Ba2Sr3In2 in C2/m by DFT-r2SCAN => μ_0M_s 0.002 T, spin polarization ratio at the Fermi level 80 %
NaPu5Cl12 in C2/m by r2SCAN+rVV10 => μ_0M_s 0.72 T, spin polarization ratio at the Fermi level 100 %
CoRh3Zn2 in P4/mmm by DFT-r2SCAN => μ_0M_s 0.60 T, spin polarization ratio at the Fermi level -36 %
Hf3FeRu4 in P4/mmm by DFT-r2SCAN => μ_0M_s 0.41 T, spin polarization ratio at the Fermi level 15 %
Sc2CuSi in P2_1/m by DFT-r2SCAN => μ_0M_s 0.13 T, spin polarization ratio at the Fermi level 36 %
V6CrRu5 in Immm by DFT-r2SCAN => μ_0M_s 0.23 T, spin polarization ratio at the Fermi level 67 %
Mn2FeO4 in I4_1/amd by r2SCAN+U => μ_0M_s 0.60 T; vs lab value: Mn2FeO4 (spinel): saturation moment per atom 0.221 μB
La15Ni8O32 in Cm by r2SCAN+U => μ_0M_s 0.20 T, spin polarization ratio at the Fermi level 100 %
Ni2Pd3Zn in Cmmm by DFT-r2SCAN => μ_0M_s 0.33 T, spin polarization ratio at the Fermi level -68 %
YSc2PdO in P4/mmm by DFT-r2SCAN => μ_0M_s 0.087 T, spin polarization ratio at the Fermi level 1 %
HfTiCoIn in P4mm by DFT-r2SCAN => μ_0M_s 0.35 T, spin polarization ratio at the Fermi level 44 %
RbCo2SnCl8 in R-3 by r2SCAN+U+rVV10 => μ_0M_s 0.19 T
Li4RhZrO6 in C2 by DFT-r2SCAN => μ_0M_s 0.10 T
CsAuPuS3 in Cmcm by r2SCAN+rVV10 => μ_0M_s 0.29 T
ThPu2O6 in P-3m1 by DFT-r2SCAN => μ_0M_s 0.76 T
NbFe4Pd in F-43m by DFT-r2SCAN => μ_0M_s 1.33 T, spin polarization ratio at the Fermi level -13 %